{"compound": "In3Ga3S3Te2Se", "space_group": "P31m", "method": "r²SCAN+D3(BJ)", "calculated smallest valence-to-conduction band gap at the same k-point [eV]": 0.695}
{"compound": "c-Hf3N4", "system": "-3% uniaxial deformation along [110]", "method": "HSE06", "calculated Eg [eV]": 1.88, "experiment": "unstrained Hf3N4 (cubic Th3P4 type, I-43d): band gap 1.8 eV (nearly direct; spectroscopy combined with theory, soft X-ray spectroscopy)"}
{"compound": "ordered PbS0.25Se0.5Te0.25", "space_group": "R3m", "system": "under 6 GPa", "method": "LDA", "remark": "without LO-TO splitting", "highest-frequency Γ mode without LO–TO splitting [1/cm]": 223}
{"compound": "MgPb3Sn2S6", "space_group": "P3m1", "method": "PBEsol", "elastic stiffness c44 [GPa]": 48.57, "Poisson's ratio (Hill)": 0.279, "polycrystalline longitudinal elastic wave velocity vl [km s⁻¹]": 4.107, "vt (polycrystal) [km s⁻¹]": 2.273, "θD from the mean sound velocity [K]": 262.6}
{"compound": "Lu2S2Te", "space_group": "Immm", "method": "PBEsol", "one-third of the trace of the high-frequency dielectric tensor": 7.780, "long-wavelength index of refraction (isotropic average)": 2.789}
{"compound": "F", "space_group": "C2/m", "system": "under 4.5 GPa", "method": "r²SCAN+D3(BJ)", "min. optical phonon freq. at Γ (imag. as negative) [1/cm]": 133.7}
{"compound": "Ru", "space_group": "R-3m", "method": "PET-OMat-S (machine-learned potential)", "remark": "without LO-TO splitting", "highest-frequency Γ mode without LO–TO splitting [1/cm]": 247}
{"compound": "NaBO2", "space_group": "Cmc21", "system": "-1.5% uniaxial strain along [010]", "method": "PET-OMat-S+D3(BJ) (machine-learned potential)", "remark": "doubtful: it relaxed to a cell whose proportions differ from the given one's by over 8%; without LO-TO splitting", "highest-frequency Γ mode without LO–TO splitting [1/cm]": 1438}
{"compound": "CaYRh2", "space_group": "P4/mmm", "method": "OFR2", "E_f [eV per atom]": -0.55}
{"compound": "CsAuCdSe2", "space_group": "Cmme", "system": "biaxially strained by +1.5% in the (001) plane", "method": "r2SCAN", "remark": "without LO-TO splitting", "highest-frequency Γ mode without LO–TO splitting [1/cm]": 230}
{"compound": "TaMoIr10", "space_group": "C2/m", "method": "PBEsol", "atomic volume [Å3/atom]": 14.3}
{"compound": "Ga2AlN2P", "space_group": "Cm", "method": "r2SCAN", "reciprocal of the direction-averaged inverse hole effective mass [mₑ]": 0.416, "G_Hill [GPa]": 88.79, "Hill-averaged Young's modulus [GPa]": 221.9, "Poisson's ratio (Hill)": 0.250, "Vickers hardness predicted by an empirical model [GPa]": 13.41}